Simulation summary

Q: What does r²SCAN+rVV10 give for Hf2Pt3 in I4/mmm?
A: The K_0 is 209 GPa.

Q: What does r²SCAN+U give for Ba8BiCr7F40 in P1?
A: The calculated band gap is 3.83 eV.

Task: estimate the r2SCAN result for the (110) surface of Mg4GaAl3Cr4S16 in P2/m.
Answer: surface energy per unit area 0.70 J m⁻²

Task: estimate the r2SCAN result for CaB2C6 in P6/mmm.
Answer: magnetic moment per atom 0.00 μB per atom

Task: estimate the r²SCAN+rVV10 result for Ho2Se3 in Fddd (remark: 4f moments left out).
Answer: magnetic moment per atom 0.00 μB per atom

Task: estimate the r²SCAN+rVV10 result for a Cd2Sn2As3P(001) slab in C2.
Answer: VBM depth below vacuum 4.84 eV

Q: What does r²SCAN+rVV10 give for a Nb2PtTe6(40-3) slab in C2/m?
A: The WF is 4.91 eV.

Q: What does a fit to the RPA's screening (on r²SCAN's bands) give for La2MgO4 in Cmce?
A: The range-separation parameter μ is 1.42 Å⁻¹.

Task: estimate the a search for surface states (r²SCAN) result for Cd2ZnO3 in Cmc21 (remark: may differ on a face or cut of like energy).
Answer: calculated part of the energy gap E_g taken up by surface states 0.21 eV, calculated extent of occupied surface states into the band gap 0.21 eV and calculated extension of empty surface states into the gap from the conduction band edge 0.00 eV

Task: estimate the r2SCAN result for a Zr6O2N(10-10) slab in P-31m.
Answer: WF 2.93 eV

Task: estimate the r²SCAN+rVV10 result for a Hf2OsIr(331) slab in Fm-3m.
Answer: WF 4.20 eV

Task: estimate the r2SCAN result for KAgZrS3 in P21/m.
Answer: crystal density 3.89 g/cm^3, energy above the convex hull of competing phases -17 meV per atom and energy of cohesion 4.43 eV/atom

Q: What does r2SCAN give for BaCuAs in P63/mmc?
A: The heat of formation is -0.91 eV/atom.

Task: estimate the r2SCAN result for Zn3SeS2 in Cc (remark: no self-trapped carrier was found).
Answer: self-trapping energy for holes 0.00 eV

Task: estimate the r2SCAN result for CaGd4O7 in C2/m.
Answer: heat of formation -3.54 eV/atom

Q: What does r²SCAN+rVV10 give for Tl2MgSiSe4 in I-42m?
A: The heat of formation is -0.78 eV/atom.

Q: What does r2SCAN give for Ba3In2O6 in I4/mmm?
A: The hydrogenic donor binding energy is 16.1 meV, the a_B* of a hydrogen-like donor is 20.1 Å and the static permittivity ε_s in the screened Coulomb potential of a point charge is 22.1.

Q: What does r2SCAN give for a Ru2VIn(110) slab in P4/mmm?
A: The surface energy per unit area is 1.98 J m⁻².

Task: estimate the GW (G0W0@HSE06) result for CoSc7Br12 in R-3 (start: HSE06).
Answer: calculated band gap 1.03 eV

Task: estimate the r2SCAN result for the (0001) surface of V4W3Al in R3m (remark: on the V side of (0001), with the saddle 0.52 eV below the gas).
Answer: r2SCAN H2O(g) dissociative chemisorption barrier 0.00 eV

Q: What does r2SCAN give for a Zr2Zn(112) slab in I4/mmm?
A: The surface energy per unit area is 1.81 J m⁻².

Task: estimate the r²SCAN+rVV10 result for perfluoropentacene (C22F14) in P21/c.
Answer: K_0 19 GPa

Task: estimate the DD-RSH-CAM with spin-orbit coupling result for BaZnS2 in Pnma.
Answer: calculated difference between the lowest direct and fundamental band gaps (E_dir − E_g) in DD-RSH-CAM 0.00 eV

Task: estimate the r²SCAN+rVV10 result for Ca3Cu2Zn2P4 in P-3m1.
Answer: crystal density 4.12 g/cm^3, energy above the convex hull of competing phases 0 meV per atom and energy of cohesion 3.88 eV/atom

Q: What does r2SCAN give for a LaMnAl11(001) slab in C2/m (remark: on the Al side of (001), with the saddle 0.05 eV below the gas)?
A: The r2SCAN NH3(g) dissociative chemisorption barrier is 0.00 eV.

Task: estimate the r2SCAN result for Mn3Al2Ge in C2/m.
Answer: heat of formation -0.25 eV/atom

Q: What does r²SCAN+rVV10 give for sulvanite-type Cu3NbTe4?
A: The atomic volume is 25.8 A^3/atom.

Q: What does r²SCAN+rVV10 give for Sn2P2Se6 in P21/c?
A: The lightest principal electron mass is 0.26 m_e, the electron effective mass in the heaviest direction is 2.03 m_e, the energy separation to the next conduction band at the CBM is 0.77 eV, the minimum CB to CB+1 separation ΔE_min around the CBM is 0.43 eV, the splitting between the spin-up and spin-down conduction band minima is 0.00 eV and the hole effective mass in the lightest direction is 0.53 m_e.

Task: estimate the learned potential, on a structure that it relaxed and DFT didn't result for the (210) surface of FeNiSi in Pnma (slab: large).
Answer: MLIP adsorption energy of Cl (MLIP-relaxed structure, no DFT relaxation) -1.19 eV, OH adsorption energy E_ads by machine-learned force field (MLFF-optimised geometry, not re-optimised with DFT) -0.58 eV and E_ads(Cl) − E_ads(OH) (ML potential energies and geometry, not DFT-relaxed) -0.619 eV

Task: estimate the an optimally tuned hybrid (PBE-based) result for Nb2P4O15 in P21.
Answer: short-range HFX fraction α_SR (tuned) 27.1 % and mean-square spread of the Wannier orbital chosen for optimal tuning 1.11 Å²

Task: estimate the r2SCAN result for TlCu2TaS4 in Ama2.
Answer: r2SCAN-calculated ε_inf 6.01

Q: What does r2SCAN give for a Sc5GeSe5(010) slab in C2/m?
A: The surface energy per unit area is 0.54 J m⁻².